Calculated properties

Compound  Symmetry  Theory  Result
tetragonal ThP$_{2}$S$_{6}$  P4$_{2}$/m  r2SCAN+rVV10  theoretical density 3.43 g/cm³; formation energy ΔE$_{cp}$ relative to the most competing phases -29 meV atom⁻¹; cohesive energy per atom 4.51 eV per atom
Rb6V2O7(O2)  P21  r2SCAN  theoretical density 3.89 g/cm³; formation energy ΔE$_{cp}$ relative to the most competing phases 31 meV atom⁻¹; cohesive energy per atom 4.50 eV per atom
triclinic Os$_{4}$La$_{5}$Sr$_{7}$O$_{24}$  P1  r2SCAN  theoretical density 6.89 g/cm³; formation energy ΔE$_{cp}$ relative to the most competing phases 36 meV atom⁻¹; cohesive energy per atom 6.00 eV per atom; density of states at the Fermi energy 0.12 per eV per atom
rhombohedral TiHf$_{3}$N$_{4}$  R$\bar{3}$m  r2SCAN  theoretical density 11.95 g/cm³; formation energy ΔE$_{cp}$ relative to the most competing phases 43 meV atom⁻¹; cohesive energy per atom 7.25 eV per atom; density of states at the Fermi energy 0.32 per eV per atom
tetragonal UYO$_{4}$  I4$_{1}$/amd  r2SCAN  theoretical density 8.56 g/cm³; formation energy ΔE$_{cp}$ relative to the most competing phases 25 meV atom⁻¹; cohesive energy per atom 7.25 eV per atom
hexagonal Zn$_{3}$Mg  P6$_{3}$/mmc  r2SCAN+rVV10  theoretical density 5.96 g/cm³; formation energy ΔE$_{cp}$ relative to the most competing phases 70 meV atom⁻¹; cohesive energy per atom 1.77 eV per atom; density of states at the Fermi energy 0.23 per eV per atom
orthorhombic RuNb$_{11}$Si$_{24}$  C222  r2SCAN  theoretical density 5.50 g/cm³; formation energy ΔE$_{cp}$ relative to the most competing phases 184 meV atom⁻¹; cohesive energy per atom 5.61 eV per atom; density of states at the Fermi energy 0.36 per eV per atom
rhombohedral Ga$_{3}$AsS$_{3}$  R3m  r2SCAN  theoretical density 4.17 g/cm³; formation energy ΔE$_{cp}$ relative to the most competing phases 34 meV atom⁻¹; cohesive energy per atom 3.57 eV per atom
monoclinic Cs$_{3}$B$_{3}$Te$_{2}$Se$_{4}$  C2/c  r2SCAN+rVV10  theoretical density 4.52 g/cm³; formation energy ΔE$_{cp}$ relative to the most competing phases 130 meV atom⁻¹; cohesive energy per atom 3.74 eV per atom
monoclinic GaInHf$_{3}$N$_{2}$  P2/m  r2SCAN  theoretical density 11.45 g/cm³; formation energy ΔE$_{cp}$ relative to the most competing phases 130 meV atom⁻¹; cohesive energy per atom 5.98 eV per atom; density of states at the Fermi energy 0.37 per eV per atom
monoclinic SnPbZr$_{3}$C$_{2}$  P2/m  r2SCAN  theoretical density 8.16 g/cm³; cohesive energy per atom 6.19 eV per atom; density of states at the Fermi energy 0.283 per eV per atom
LaPt  P63/mmc  r2SCAN  theoretical density 10.43 g/cm³; formation energy ΔE$_{cp}$ relative to the most competing phases 53 meV atom⁻¹; cohesive energy per atom 6.02 eV per atom; density of states at the Fermi energy 0.57 per eV per atom
CaCuAu  Pnma  r2SCAN  theoretical density 8.29 g/cm³; cohesive energy per atom 3.65 eV per atom; density of states at the Fermi energy 0.321 per eV per atom
monoclinic CrLaN$_{3}$  C2/c  MS2  theoretical density 4.96 g/cm³
hexagonal Cu$_{3}$Fe$_{2}$Ta  P6/mmm  PBEsol  theoretical density 10.58 g/cm³; formation energy ΔE$_{cp}$ relative to the most competing phases 372 meV atom⁻¹; density of states at the Fermi energy 0.80 per eV per atom
MnFeO2  C2/m  r2SCAN+U  theoretical density 5.61 g/cm³; formation energy ΔE$_{cp}$ relative to the most competing phases 28 meV atom⁻¹